DFT results

## Si (silicon) (Fd-3m, cubic), brittle cleavage along a (111) sheet of N solutes occupying Si lattice sites, 1.95 N atoms/nm² (1 per 4 primitive in-plane cells), charge-neutral supercell, cleavage plane between atomic layers 2.36 Å apart, N in the crystal prior to cleavage
r²SCAN results
Bader charge of N: -2.18 e
shortest N-Si distance: 1.828 Å
magnetic moment of N: 0.06 μB
expansion normal to the sheet: -0.23 Å

## OH-terminated α-cristobalite SiO2(101) bearing 4.9 single Si–OH groups per square nanometer, N atom (bonded to 3 C and Al) of intact adsorbed AlH3(NEtMe2), adsorbed at a surface density of 0.61 × 10¹⁴ per cm²
r²SCAN on r²SCAN+rVV10 geometries results
Bader charge of N (ground state): -1.22 e
Bader charge of N (with the core hole, counting its charge): -1.20 e
adsorbate's gain of Bader electrons with the core hole (which overstates the charge transfer): 0.07

## AlN(10-10) with coadsorbed NH2 and H, one on each first-layer Al and N atom, respectively, surface N atom (bonded to H and Al, and to Al of the adsorbate; accepting an H bond from N; 0.2 Å below the adsorbate-free surface's top heavy atom) beside the adsorbed product of the step N-H* + N-AlMe2* → (N)2AlMe* + CH4 (earlier: AlMe3 monomer binds at N-H and loses Me as CH4), adsorbed at a surface density of 1.08 × 10¹⁴ per cm²
r²SCAN on r²SCAN+rVV10 geometries results
remark: the product may have lower forms
Bader charge of N (ground state): -1.92 e
Bader charge of N (with the core hole, counting its charge): -1.50 e

## monoclinic HfO2(010) between TiN(001) electrodes with 3.7 more O per nm², added N atom (bonded to 2 Ti at 1.87 to 1.94 Å and 1 Hf at 1.99 Å; 1.7 Å into the monoclinic HfO2(010) from the electrode's outer plane) at interstitial N (1.7 Å into the monoclinic HfO2(010) from the electrode's outer plane) in a stack
r²SCAN results
remark: one small model of the interface; includes a wider rearrangement of the stack
Bader charge of N (ground state): -1.36 e
gain of electrons on the atom with a core hole (in the bands within about 1 eV of the Fermi level): 0.00

## a-Si3N4 surface at coverages of 4.3 nm⁻² for NH2 and 4.3 nm⁻² for NH, surface N atom (bonded to 2 H and Si, and to Hf of the adsorbate; 0.1 Å above the adsorbate-free surface's top heavy atom) beside reacted HfI4 (split into HfI3 (on N) and I (on Si)), adsorbed at a surface density of 0.86 × 10¹⁴ per cm²
r²SCAN on r²SCAN+rVV10 geometries results
remark: one small patch, and a learned potential made the glass; the surface is metastable, as it has a lower form; other products may be lower
Bader charge of N (ground state): -1.66 e
Bader charge of N (with the core hole, counting its charge): -1.47 e

## TiSi2 (Fddd), N trapped at a vacancy of Si, N next to 1 Si and 3 Ti
r²SCAN results
Bader charge of N: -1.76 e
Bader volume of N: 12.9 Å³

## O-terminated TiN(111) (1 ML of O on the sites of the next N layer, with H on one third of the O atoms), N atom (in H5N2, which has no bond to the surface; bonded to 3 H and N; donating 2 H bonds to O) of reacted N2H4 (turned into H5N2 (with H from the slab, with no bond to the surface)), adsorbed at a surface density of 1.08 × 10¹⁴ per cm²
r²SCAN on r²SCAN+rVV10 geometries results
remark: an idealized termination; other products may be lower
Bader charge of N (ground state): -0.89 e

## gaseous (tert-butylimido)tris(diethylamido)tantalum (Ta(NtBu)(NEt2)3), N atom (bonded to C and Ta), single molecule in vacuum
r²SCAN on r²SCAN+rVV10 geometries results
Bader charge of N (ground state): -1.30 e
Bader charge of N (with the core hole, counting its charge): -1.15 e

## hydroxylated m-ZrO2(-111) at a bridging OH coverage of 4.5 nm⁻², N atom (in C6H17N2OZr; bonded to 2 C and Zr) of the adsorbed product of the step O-Zr(NEtMe)3* + H2O → O-Zr(NEtMe)2(OH)* + HNEtMe (earlier: Zr(NEtMe)4 binds at O-H and loses NEtMe as HNEtMe), adsorbed at a surface density of 0.75 × 10¹⁴ per cm²
r²SCAN on r²SCAN+rVV10 geometries results
remark: the product may have lower forms
Bader charge of N (ground state): -1.32 e
Bader charge of N (with the core hole, counting its charge): -1.22 e
adsorbate's gain of Bader electrons with the core hole (which overstates the charge transfer): 0.22

## (2×2)-O_hcp/Ru(0001) at θ_O = 0.25, N atom (in C6H18N3Sn; bonded to 2 C and Sn, and to Ru of the surface) of reacted Sn(NMe2)4 (split into C6H18N3Sn (on Ru) and C2H6N (on Ru)), adsorbed at a surface density of 0.99 × 10¹⁴ per cm²
r²SCAN on r²SCAN+rVV10 geometries results
remark: other products may be lower
Bader charge of N (ground state): -1.16 e
Bader charge of N (with the core hole, counting its charge): -1.16 e
adsorbate's gain of Bader electrons with the core hole (which overstates the charge transfer): 0.70

## amorphous Si2N2O with 1.7 NH2, 3.4 OH and 3.4 NH per nm², surface N atom (bonded to H and 2 Si; 1.9 Å below the surface's top heavy atom; one of 3 alike)
r²SCAN on r²SCAN+rVV10 geometries results
remark: one small patch, and a learned potential made the glass; the surface is metastable, as it has a lower form
Bader charge of N (ground state): -2.01 e
Bader charge of N (with the core hole, counting its charge): -1.59 e
range of the initial-state N 1s shifts over the like atoms (highest less lowest): 0.46 eV

## 0.5 ML O(3-fold hollow)/Mo(110)-(2×1), N atom (in H6NSi3; bonded to 3 Si) of reacted trisilylamine (split into H6NSi3 (on Mo and O) and 3 × H (on Mo)), adsorbed at a surface density of 0.89 × 10¹⁴ per cm²
r²SCAN on r²SCAN+rVV10 geometries results
remark: other products may be lower
Bader charge of N (ground state): -2.29 e
Bader charge of N (with the core hole, counting its charge): -1.74 e
adsorbate's gain of Bader electrons with the core hole (which overstates the charge transfer): 0.55